Simulation summary

Q: What does r2SCAN+rVV10 give for a surface Ni atom (bonded to 6 Al and 4 Ni, and to Si of the adsorbate; 0.2 Å below the adsorbate-free surface's top heavy atom) beside reacted SiI4 (split into Si (on Al and Ni) and 4 × I (on Al and Ni)) on clean (110) surface of NiAl (adsorbed at an areal density of 1.08/nm²) (remark: other products may be lower)?
A: The shortest Ni-Al bond distance is 2.42 Å, the max. Ni-Al bond distance is 2.49 Å, the smallest bonded Ni–Ni distance is 2.80 Å, the longest Ni–Ni bond length is 2.84 Å and the Ni–Si bond length to the adsorbate is 2.20 Å.